Simulation summary

- free-standing Hf<sub>0.5</sub>Zr<sub>0.5</sub>O<sub>2</sub> slab (parent phase: polar orthorhombic Pca21, orientation: (010), cation layers: 6), polar axis c, Hf and Zr in alternate planes, 2×1 cell, bare, doped with 2 Y for Hf and 1 O vacancy per 53 Å² cell, dopants in the second cation layer: r2SCAN+rVV10 (remark: not checked against measurements; includes a move of the O vacancy to the surface) mean Δ bond vector, doped vs undoped, in cation layer 1 from the dopant-side face 0.61 Å, mean Δ bond vector, doped vs undoped, in cation layer 2 from the dopant-side face 0.73 Å, mean Δ bond vector, doped vs undoped, in cation layer 3 from the dopant-side face 0.50 Å, mean Δ bond vector, doped vs undoped, in cation layer 4 from the dopant-side face 0.23 Å, mean Δ bond vector, doped vs undoped, in cation layer 5 from the dopant-side face 0.07 Å, mean Δ bond vector, doped vs undoped, in cation layer 6 from the dopant-side face 0.02 Å
- m-HfO<sub>2</sub> (-111) slab in vacuum (P21/c, 6 cation layers), with 2 H2O taken up on each face, doped with 2 La for Hf and 1 O vacancy per 44 Å² cell, dopants in the outermost cation layer: r2SCAN+rVV10 (remark: not checked against measurements; includes a lasting rearrangement of the host) mean Δ bond vector, doped vs undoped, in cation layer 1 from the dopant-side face 0.54 Å, mean Δ bond vector, doped vs undoped, in cation layer 2 from the dopant-side face 0.09 Å, mean Δ bond vector, doped vs undoped, in cation layer 3 from the dopant-side face 0.02 Å, mean Δ bond vector, doped vs undoped, in cation layer 4 from the dopant-side face 0.01 Å, mean Δ bond vector, doped vs undoped, in cation layer 5 from the dopant-side face 0.00 Å, mean Δ bond vector, doped vs undoped, in cation layer 6 from the dopant-side face 0.01 Å
- a free-standing (101) film of 6 cation layers cut from tetragonal (P42/nmc) HfO2, indexed on a 3.6 × 3.6 × 5.2 Å cell, 1×2 cell, bare, doped with 2 Al for Hf and 1 O vacancy per 89 Å² cell, dopants in the second cation layer: r2SCAN+rVV10 (remark: not checked against measurements; the doped film is only metastable) mean Δ bond vector, doped vs undoped, in cation layer 1 from the dopant-side face 0.48 Å, mean Δ bond vector, doped vs undoped, in cation layer 2 from the dopant-side face 0.33 Å, mean Δ bond vector, doped vs undoped, in cation layer 3 from the dopant-side face 0.17 Å, mean Δ bond vector, doped vs undoped, in cation layer 4 from the dopant-side face 0.06 Å, mean Δ bond vector, doped vs undoped, in cation layer 5 from the dopant-side face 0.03 Å, mean Δ bond vector, doped vs undoped, in cation layer 6 from the dopant-side face 0.02 Å
- m-ZrO<sub>2</sub> (001) slab in vacuum (P21/c, 6 cation layers), 2×1 cell, bare, doped with 1 Ta for Zr and 1 N for O per 54 Å² cell, dopants in the outermost cation layer: r2SCAN+rVV10 (remark: not checked against measurements) mean Δ bond vector, doped vs undoped, in cation layer 1 from the dopant-side face 0.09 Å, mean Δ bond vector, doped vs undoped, in cation layer 2 from the dopant-side face 0.05 Å, mean Δ bond vector, doped vs undoped, in cation layer 3 from the dopant-side face 0.02 Å, mean Δ bond vector, doped vs undoped, in cation layer 4 from the dopant-side face 0.01 Å, mean Δ bond vector, doped vs undoped, in cation layer 5 from the dopant-side face 0.00 Å, mean Δ bond vector, doped vs undoped, in cation layer 6 from the dopant-side face 0.00 Å